First-principles data

r²SCAN+rVV10 predicts that ScSBr [Pmmn, #59] has a calculated density of 3.43 g/cm3, an energy relative to competing phases of -9 meV/atom and a cohesive energy Ec of 5.03 eV/atom. DFT (r2SCAN) gives Co2Ni4B [P21/c] a calculated density of 8.76 g/cm3, an energy relative to competing phases of 48 meV/atom, a cohesive energy Ec of 4.99 eV/atom and a density of states at the Fermi level of 0.77 per eV per atom. r²SCAN+U+rVV10 gives lithium hexafluorostannate [P42/mnm, #136] a calculated density of 4.14 g/cm3. DFT (r2SCAN) predicts that Li2Nb3O3 [P2/m, #10] has a calculated density of 6.33 g/cm3, an energy relative to competing phases of 105 meV/atom, a cohesive energy Ec of 5.75 eV/atom and a density of states at the Fermi level of 0.27 per eV per atom. DFT (r2SCAN) predicts that Mn2PdGa [P4/nmm, #129] has a calculated density of 8.18 g/cm3, an energy relative to competing phases of -2 meV/atom and a density of states at the Fermi level of 0.34 per eV per atom. r²SCAN+rVV10 gives PdGa2Se4 [C2/m, #12] a calculated density of 5.85 g/cm3, an energy relative to competing phases of 64 meV/atom and a cohesive energy Ec of 3.59 eV/atom. r²SCAN+rVV10 predicts that W2S5 [R-3m] has a calculated density of 6.71 g/cm3, an energy relative to competing phases of 289 meV/atom, a cohesive energy Ec of 5.09 eV/atom and a density of states at the Fermi level of 0.39 per eV per atom. r²SCAN+rVV10 predicts that GeTa2Te6 [P21/c] has a calculated density of 7.80 g/cm3, an energy relative to competing phases of 108 meV/atom, a cohesive energy Ec of 4.20 eV/atom and a density of states at the Fermi level of 0.19 per eV per atom.